TaCo6Ti5 (space group Cmmm), at 5 GPa; GGA-PBEsol (remark: doubtful); net spin moment: 0.29 μB/atom
Bi3RuSc2O9 (space group P-3m1); r²SCAN; net spin moment: 0.09 μB/atom
CoGdGe3 (space group I4mm, no. 107), keeping the LaCoGe3 lattice; r²SCAN; net spin moment: 1.39 μB/atom
Cr2FeTe4 (space group C2/m, no. 12); rMS-RPBEl; net spin moment: 1.19 μB/atom
FeCsO2 (space group Fd-3m, no. 227); HLE17 (remark: not the ground state); net spin moment: 1.25 μB/atom
NiCo2FeMn (space group Fmm2, no. 42), biaxial ε∥ = +2.4%, (001) plane; r²SCAN; net spin moment: 2.02 μB/atom
Ni2Lu Laves phase, keeping the PuNi2 lattice; LDA (VWN); net spin moment: 0.00 μB/atom
ScFeC2 (space group Amm2), +1.6% biaxial strain in the (001) plane, other dimensions held; LDA; net spin moment: 0.18 μB/atom
ZrFe4Hf (space group F-43m, no. 216); LDA; net spin moment: 0.65 μB/atom
Y3Ni2MnAl3 (space group P-62m); PBEsol+SOC; net spin moment: 0.33 μB/atom
Pt5Ni3 (space group Cmmm); r²SCAN; net spin moment: 0.55 μB/atom
Ni3CoSe4 (space group P-43m, no. 215); GGA-PBEsol; net spin moment: 0.17 μB/atom
V3TaTi2C4 (space group P-3m1, no. 164), at 16 GPa; HSE; net spin moment: 0.24 μB/atom
NiMnSrGe2 (space group C2, no. 5); HISS; net spin moment: 0.83 μB/atom
B20 manganese monosilicide, biaxial ε∥ = +1%, (110) plane; AM05; net spin moment: 0.46 μB/atom [lab value: unstrained MnSi (B20, P213): saturation moment per atom 0.2 μB (spontaneous moment per Mn; helimagnetic in zero field)]
Ga2Mn4GeC (space group P-3m1, no. 164); r²SCAN; net spin moment: 1.49 μB/atom